crystal & space group & system & functional & remark & result \\
\hline
amorphous In-Ga-Zn-O (In:Ga:Zn = 10:1:1) & - & O atom (bonded to 4 In; to 3 In without the defect; 3.98 Å from the defect) at an O vacancy holding one H (charge -1; as H on metal; the missing O was bonded to 3 In and 1 Zn; nearest metals In at 1.7 Å, In at 2.0 Å, In at 2.3 Å, In at 3.5 Å and In at 3.9 Å) & HSE06 on r2SCAN geometries & such values missed their lab check; a learned potential made the glass; it may ionize in a larger cell; metals trap two of the electrons, and in HSE06 such forms are almost never as stable as charge +1 & ¹⁷O quadrupole coupling C_Q (eQV_zz/h) 2.47 MHz \\
solid Ga2(OSiMe3)2Cl4 & - & molecular crystal, sp. gr. P21/c, Z(primitive) = 2, assumed isotypic with the Al analogue & rev-vdW-DF2 & - & dens. 1.686 g/cm3; cell edge length parallel to the unique axis 9.307 angstrom; lowest Γ-point optical phonon wavenumber 23 cm-1 \\
the aqueous cleavage of the Si-Si bond of SiH2-SiH2 in the ring SiH2(SiH2)4 (a cluster model of amorphous silicon) by F⁻ & - & 3 further explicit waters, etchant at 1 mol/L, associative path & r2SCAN-D4/SMD//B3LYP-D4 & this method missed its lab check; the change with temperature is unreliable & log₁₀(k_TST/s⁻¹) per bond (80 °C, [etchant] = 1 M) -0.3 \\
reaction Al(iPr-amd)Cl* → Al(iPr-amd)* + Cl* on Al/Co-terminated CoAl(110) & - & iPr-amd: N,N'-diisopropylacetamidinate & RPBE//rev-vdW-DF2 & this method puts whole depositions too far uphill; the program warned about an electronic state & energy of reaction with all species adsorbed separately -0.06 eV \\
a CuInP2S6-type monolayer of CuInP2Se6 in its polar form & - & the polar form is taken with its dipole pointing up, in an applied vertical field D/ε0, positive upward, atoms held fixed, steps are vacuum above minus below, without the applied field's own drop & r2SCAN+rVV10 & not checked against measurements & potential step ΔV under a vertical field of -2 V/nm -723.7 mV; potential step ΔV under a vertical field of -1 V/nm -174.8 mV; potential step ΔV under a vertical field of -0.4 V/nm 154.7 mV; potential step ΔV under a vertical field of 0 V/nm 374.1 mV; potential step ΔV under a vertical field of 0.4 V/nm 593.7 mV; potential step ΔV under a vertical field of 1 V/nm 923.0 mV \\
amorphous In-Ga-Zn-O (In:Ga:Zn = 1:1:2) & - & O atom (neighbours Zn at 1.92 Å (which has 5 O), Zn at 1.98 Å (5 O), Zn at 2.01 Å (4 O), In at 2.19 Å (5 O)), quenched structure 3, no defects, broadening of 1 eV, energy axis shifted so the ZnO peak matches experiment & r2SCAN with a full core hole & such values missed their lab check; a learned potential made the glass & oxygen K-edge XAS onset (0.25 Mb cross-section threshold) 532.00 eV; O K-edge XAS centroid (528–548 eV) 538.74 eV; photon energy of the 1st of 4 absorption maxima at the oxygen K edge 535.1 eV; photon energy of O K-edge absorption peak 2 of 4 537.5 eV; O K-edge absorption peak energy (3rd of 4 peaks) 539.8 eV; 4th peak energy in O K-XANES (of 4 peaks) 541.7 eV \\
AlCpCl2 adsorbed on Al-terminated Al3Ta(110) & - & - & RPBE//rev-vdW-DF2 & the same calculation in rev-vdW-DF2 missed its lab check on binding energies & free energy of adsorption with harmonic vibrational contributions at 200 °C and 10 Pa 0.24 eV; free energy of adsorption with harmonic vibrational contributions at 300 °C and 10 Pa 0.52 eV; free energy of adsorption with harmonic vibrational contributions at 400 °C and 10 Pa 0.79 eV \\
free pair of neutral boron and iron atoms & - & lowest-energy spin-unrestricted solution found & scalar-relativistic r2SCAN & - & spin-squared expectation value ⟨S²⟩ at 1.4 Å 3.88; spin-squared expectation value ⟨S²⟩ at 1.5 Å 3.96 \\
non-crystalline TiO2 with 4.1 surface OH groups per square nanometer & - & reaction O-H* + Ru(EtCp)(dmpd) → O-Ru(dmpd)* + EtCpH (Ru(EtCp)(dmpd) = (2,4-dimethylpentadienyl)(ethylcyclopentadienyl)ruthenium), 1.46 nm² of surface per supercell & r2SCAN+rVV10 & one patch of a glass that a learned potential made & Bader partial charge on the reacting O atom in the transition-state structure -0.99 e; Bader partial charge on the reacting H atom in the transition-state structure 0.13 e; Bader partial charge on the reacting Ru atom in the transition-state structure 0.83 e \\
gas-phase dissociative electron attachment e⁻ + HfCp2(OMe)2 → HfCp2(OMe)⁻ + OCH3 & - & - & B2GP-PLYP-D3(BJ)//ωB97X-D3(BJ) & not checked against measurements & reaction threshold energy from thermochemistry at 0 K 4.33 eV \\
H-terminated Si(100)-(2×1), one H per dimer atom & - & etch step (*Si)2(*SiH)SiF + HF(g) → (*Si)2SiF2 + *SiH2 (HF breaking the Si-Si dimer bond; biaxially strained by -2%), periodic surface cell, 1.14 nm² in area & ωB97M-V//r2SCAN+rVV10 & r2SCAN+rVV10 missed its lab check on barriers & barrier height measured from the adsorbed state 1.62 eV; transition-state energy relative to the separated reactants 1.25 eV; reverse activation energy 2.81 eV \\
reaction TiF* → Ti* + F* on Si-terminated C54-TiSi2(111) precovered with 8.8 Si per nm² & - & slab area 1.36 × 10⁻¹⁴ cm² per cell & r2SCAN+rVV10//rev-vdW-DF2 & this method puts whole depositions too far uphill & energy of reaction with all species adsorbed separately 0.63 eV \\
gaseous InHMe & - & name: hydrido(methyl)indium & ωB97X-D3(BJ) & - & q_Hirshfeld(In) 0.34 e; Hirshfeld charge on the terminal H atom bonded to the central In -0.16 e; methyl ligand charge (Hirshfeld) -0.19 e; Hirshfeld spin population on the In atom 0.73; unpaired spin population on the terminal H of the central In from Hirshfeld analysis 0.12; methyl Hirshfeld spin population 0.15 \\
layered hexagonal (held flat) Al0.67Sc0.33N with B on 4.17% of the cation sites & - & stress-free, one quasi-random Al30Sc16B2N48 cell & HSE06 on r2SCAN+rVV10 geometries & not checked against measurements & ΔEv relative to wurtzite (anion alignment) 0.99 eV; shift of the conduction band minimum from its wurtzite-phase value, referenced to the anions -0.12 eV \\
free-standing (111) slab of polar orthorhombic (Pca21) HfO2 with 3 cation layers & - & c-axis polarization, 1×2 surface periodicity, positive face gaining and negative face losing 1 O²⁻ per 90 Å² & HSE06 on r2SCAN+rVV10 geometries & this method missed its lab check; the k-mesh can miss a band edge & ionisation potential from the bulk valence band maximum at the positively polarised face 8.21 eV; ionization energy (IE) from the bulk VBM at the face with negative polarization charge 7.98 eV \\
the reaction RuO(CH2CHCHCH2)* → Ru(CH2CHCHCH2)* + O* on Ru(10-11) & - & - & optB88-vdW//rev-vdW-DF2 & this method puts whole depositions too far uphill & energy of reaction with all species adsorbed separately -0.25 eV \\
α-PbO2-type TiO2 co-doped with 1 Y on Ti sites and 1 F on O sites in 16 formula units & - & most stable arrangement identified, cell fully relaxed at 0 GPa & DFT-PBEsol & the same calculation in r2SCAN+rVV10 missed its lab check; the rutile cell can't hold a distortion that may lower it; these methods wrongly put other TiO2 phases below rutile; the α-PbO2-type cell's phonons weren't tested & relative energy (rutile = 0) -30.9 meV per formula unit \\
bare NiAl (110) substrate & - & F atom (in F5W; bonded to W, and to Al of the surface; F-W 2.07 Å, F-surface Al 1.87 Å; one of 2 alike) of reacted WF6 (split into F5W (on Al and Ni) and F (on Al)), at a coverage of 1.08/nm² & r2SCAN ΔSCF on r2SCAN+rVV10 geometries & its lab check passed, but had no case like this; other products may be lower & EB(F 1s) (EF = 0, calibrated to one experimental line) 685.29 eV \\
hexagonal La2O3 & - & P incorporated on the O sublattice (P_O), 2d site, first shell 4 × La + 3 × O, average neighbour distance 2.60 Å & DFT-r2SCAN & - & Bader charge of the P atom in charge state +5 2.34 e; Bader charge of the P atom in charge state -1 -1.53 e \\
clean Cu(111) & - & reaction [C4H10N]* + Ru(EtCp)2 → EtCp* + [C4H10N]Ru(EtCp) (Ru(EtCp)2 = bis(ethylcyclopentadienyl)ruthenium) at a full inhibitor layer of butylamine (bound by BuNH2 → C4H10N* + ½ H2; 6.1 per nm²), less one molecule per cell,, surface cell area 1.48 nm², p = 10 Pa & transition-state theory on rev-vdW-DF2//r2SCAN+rVV10 & not checked against measurements; a higher saddle may lie on the way; an inhibitor lifts off the surface, over an unknown barrier; from a constrained structure, not a true saddle; includes a rearrangement of the surface; the reference layer relaxed to a lower form; the top may be a constrained point on the way into the layer; with estimated vibrations & log k (base 10, k in s⁻¹) for the surface reaction from the adsorbed state at 250 °C -11.8 \\
gaseous Al(nBu)Cl2 & - & name: butyldichloroaluminium & binary-encounter-Bethe (BEB) theory on Hartree-Fock orbitals with an ωB97M-V threshold & not checked against measurements & total ionization cross section at an incident electron energy of 12 eV 0.248 Å²; total ionization cross section at an incident electron energy of 15 eV 1.94 Å²; total ionization cross section at an incident electron energy of 20 eV 6.40 Å²; total ionization cross section at an incident electron energy of 30 eV 12.7 Å²; total ionization cross section at an incident electron energy of 50 eV 17.9 Å²; total ionization cross section at an incident electron energy of 70 eV 18.9 Å² \\
the reaction 9 CoSi2(s) + CoCp(CO)2(g) → 10 CoSi(s) + SiO2(s) + 7 SiC(s) + 5/2 H2(g) & - & - & optB88-vdW//rev-vdW-DF2 & this method missed its lab check, putting depositions too far uphill & reaction energy from total electronic energies -10.26 eV; reaction Gibbs energy at 200 °C with all gaseous species at partial pressures of 1 bar -10.53 eV; reaction Gibbs energy at 300 °C with all gaseous species at partial pressures of 1 bar -10.50 eV; reaction Gibbs energy at 400 °C with all gaseous species at partial pressures of 1 bar -10.44 eV \\
amorphous In-Ga-Zn oxide (In:Ga:Zn = 5:1:3) & - & O vacancy (charge +1) & HSE06 on r2SCAN geometries & not checked against measurements; a learned potential made the glass; such forms are almost never the stable ones; most sites may ionize in a larger cell; some sites aren't minima in HSE06; some sites ionize in HSE06 & SD of the complete ESR hyperfine pattern from In, Ga and H (15-site average) 182.0 mT; minimum standard deviation of the full EPR spectrum due to In, Ga and H hyperfine coupling among 15 sites 22.6 mT; second-moment width √M2 of the whole EPR spectrum from In, Ga and H hyperfine couplings (highest of 15 sites) 455.2 mT; 1σ scatter over 15 sites in the square root of the second central moment of the full ESR spectrum from In, Ga and H hyperfine splittings 137.9 mT \\
free pair of neutral oxygen and zirconium atoms & - & lowest-energy spin-unrestricted solution found & scalar-relativistic LDA & unlike r2SCAN's & 2M_S at R = 0.7 Å 2; 2M_S at R = 0.8 Å 2; 2M_S at R = 1.3 Å 0.00; 2M_S at R = 1.4 Å 0.00; 2M_S at R = 1.5 Å 0.00 \\
Al0.75Sc0.25N:Mg,O (rock salt, Mg cation fraction 2.08%, O anion fraction 2.08%) & - & fully relaxed, single Al35Sc12MgN47O SQS & DFT-PBEsol & not checked against measurements & a 4.176 angstrom \\
an isolated pair of neutral Rh and Pt atoms & - & lowest electronic state found, relative to the separate atoms & scalar-relativistic Hartree-Fock & not checked against measurements & E_int at R = 0.9 Å 422.6 eV; E_int at R = 1 Å 255.8 eV \\
Y,Nb-codoped polar orthorhombic HfO2 (Pca2₁) with 6.25% Y and 6.25% Nb on the cation sites & - & no applied stress, random alloy modelled by one Hf28Y2Nb2O64 SQS, single-domain, axis convention: 1 the longest axis, 3 parallel to P on the fluorite-referenced branch & DFT-HSE06 & not checked against measurements & piezoelectric strain constant d33 -1.6 pm/V; piezoelectric strain constant d31 -4.9 pm/V; piezoelectric strain constant d32 -1.6 pm/V; piezoelectric strain constant d15 -3.8 pm/V; piezoelectric strain constant d24 6.3 pm/V; effective piezoelectric coefficient d33,f of a clamped film along c -3.36 pm/V \\
Ge(001) surface with a 2×1 surface unit cell and H termination & - & reaction H* + H* → H2(g) (recombinative desorption; both atoms leave one Ge atom) with both atoms from the first of two neighbouring top atoms that aren't dimerised (GeH-H and GeH-H), slab model with a 2.56 nm² lateral cell & transition-state theory on ωB97M-V//r2SCAN+rVV10 with a CCSD(T) cluster correction & r2SCAN+rVV10 missed its lab check on barriers & log10 of the rate constant in s⁻¹ at 300 °C -1.8; log10 of the rate constant in s⁻¹ at 400 °C 0.5; log10 of the rate constant in s⁻¹ at 500 °C 2.2 \\
Ta & Im-3m, #229 & uniaxial strain εzz, z ⊥ (100), εxx = εyy = εxy = 0 & DFT-r2SCAN & - & min. phonon freq. (18% tensile strain, small-supercell q-points, excl. Γ acoustic modes, imaginary if < 0) 1.15 THz \\
reaction Rh(acac)(cod)* → Rh(cod)* + acac* on Rh(111) & - & acac: acetylacetonate, cod: 1,5-cyclooctadiene & harmonic transition-state theory on rev-vdW-DF2 & this method missed its lab check on barriers & lg(k_fwd/s⁻¹) at 200 °C 10.0; lg(k_fwd/s⁻¹) at 300 °C 10.7; lg(k_fwd/s⁻¹) at 400 °C 11.2; log10(k_rev/s⁻¹) at 300 °C, per site at unit coverages 9.4; log10 of the reactive sticking coefficient at 300 °C 0.0 \\
TiN(111)/o-Hf0.5Zr0.5O2/TiN(111) capacitor with 5.6 excess O atoms/nm² & - & added O atom (bonded to 6 Ti at 2.12 to 2.25 Å; 1.1 Å into the electrode from the electrode's outer plane that the polarization points towards) at O on N's site (1.1 Å into the electrode from the electrode's outer plane that the polarization points towards) in a stack & LAK ΔSCF on r2SCAN geometries & atoms' shifts narrowly missed their lab check; one small model of the interface; the oxide has a head-to-head domain wall & EB(O 1s) relative to EF, calibrated to one measured peak 532.00 eV \\
gas-phase dissociative ionization e⁻ + InMe2(NMe2) → InMe(NMe2)⁺ + CH3 + 2 e⁻ & - & - & B2GP-PLYP-D3(BJ)//ωB97X-D3(BJ) & not checked against measurements & reaction threshold energy from thermochemistry at 0 K 8.72 eV \\